Calculated properties

Within DFT (r2SCAN), Rh4FeY2B4 (space group Fmmm, no. 69) is found to have a magnetic moment of 0.00 μB per atom. Within hybrid DFT (HSE06), Mn3Cu3Te2O16 (space group Cm, no. 8) is found to have a calculated direct band gap of 0.44 eV. Zr2Co2Ga (space group Immm) was studied in DFT (r2SCAN), where its mean Bader basin volume V_Bader of Zr equals 14.8 Å^3, its mean Bader basin volume V_Bader of Co equals 16.6 Å^3 and its mean Bader basin volume V_Bader of Ga equals 17.2 Å^3. C11H13NO4 (space group P-1, no. 2) was studied in r²SCAN+rVV10, where its formation enthalpy equals -0.32 eV/atom. TaTiN (space group P4/mmm, no. 123) was studied in DFT (r2SCAN), where its Re(ε) at 633 nm equals 5.7 and its optical dielectric constant (imaginary part, 633 nm) equals 19. Within DFT (r2SCAN), Y5TiN6 (space group C2/m) is found to have a bulk elastic modulus of 182 GPa. Within DFT (r2SCAN), AlFeMo (space group I4mm, no. 107) is found to have a C11 of 290 GPa, a C12 of 84.3 GPa, a C13 of 143 GPa, a C33 of 235 GPa, a C44 of 153 GPa and a C66 of 117 GPa. NiCu5 (space group C2/m) was studied in DFT (r2SCAN), where its n(Ni 3d) per atom summed over filled states equals 9.0, its occupied Ni 3d band center relative to the Fermi level equals -1.40 eV, its n(Cu 3d) per atom summed over filled states equals 9.8 and its occupied Cu 3d band center relative to the Fermi level equals -3.03 eV. NaGaSe2O6 (space group Pnma, no. 62) was studied in DFT (r2SCAN), where its hull distance equals 0.0 meV/atom, its cohesive energy of the solid equals 3.97 eV/atom and its crystallographic density D_x equals 4.43 g/cm^3. Ga2CuNiLa (space group P4/nmm, no. 129) was studied in DFT (r2SCAN), where its plasma energy equals 4.32 eV, its v_F,rms equals 4.10 ×10⁵ m/s, its resistivity–mean free path product (ρλ) equals 12.0 ×10⁻¹⁶ Ω m², its minimum plasma energy ħω_p equals 3.25 eV, its highest plasma frequency ω_p in any direction equals 4.76 eV and its product of bulk resistivity and mean free path (ρ_0λ) along the optimal axis equals 9.70 ×10⁻¹⁶ Ω m². Cu3Ag4F10 (space group I4/mmm, no. 139) was studied in hybrid DFT (HSE06), where its calculated direct band gap equals 2.70 eV. Zn4AuCu4 (space group I4/mmm, no. 139) was studied in DFT (r2SCAN), where its Re(ε) at 633 nm equals -12 and its optical dielectric constant (imaginary part, 633 nm) equals 5.0. Within r²SCAN+rVV10, Bi3Y4Sb (space group P2/c, no. 13) is found to have a formation enthalpy of -1.21 eV/atom. Pd10CaP3 (space group Fm-3m, no. 225) was studied in DFT (r2SCAN), where its plasma energy equals 2.11 eV, its v_F,rms equals 3.57 ×10⁵ m/s and its resistivity–mean free path product (ρλ) equals 46.7 ×10⁻¹⁶ Ω m². Sr2AsN2 (space group C2/m) was studied in r²SCAN shifted to the HSE06 gap, where its calculated blueshift of the absorption onset from the bandgap equals 0.28 eV, its lowest photon energy with direct absorption coefficient α_dir ≥ 10 μm⁻¹ equals 1.12 eV, its direct-transition absorption coefficient α(589 nm) equals 43 per μm and its ideal solar cell efficiency η (thickness L = 0.5 μm, direct absorption) equals 21.7 %. Hf2ScBa3O9 (space group P-3m1, no. 164) was studied in DFT (r2SCAN), where its n(O 2p) per atom summed over filled states equals 5.1 and its occupied O 2p band center relative to the Fermi level equals -1.59 eV.